First-principles data

With r²SCAN, we obtain for CsRb₂EuF₆ (C2/m, #12) a μ_0M_s of 0.30 T.

With r²SCAN, we obtain for TaVMoFe (F4̄3m, #216) a μ_0M_s of 0.14 T and a spin polarization at the Fermi level of 14 %.

With r²SCAN, we obtain for NiPdPtAl (Pmmm, #47) a μ_0M_s of 0.17 T and a spin polarization at the Fermi level of -64 %.

Calculations on LaFeGeN (P4/nmm, #129) with r²SCAN yield a μ_0M_s of 0.39 T and a spin polarization at the Fermi level of 15 %.

With r²SCAN+U, we obtain for Ba₄MnSn₃O₁₂ (Im3̄m, #229) a μ_0M_s of 0.13 T.

With r²SCAN, we obtain for ZrFeGa (Imma, #74) a μ_0M_s of 0.36 T and a spin polarization at the Fermi level of 2 %.

With r²SCAN, we obtain for LaO2 (P-1) a μ_0M_s of 0.079 T.

With r²SCAN, we obtain for MnCuAuGa (F4̄3m, #216) a μ_0M_s of 0.81 T and a spin polarization at the Fermi level of -21 %.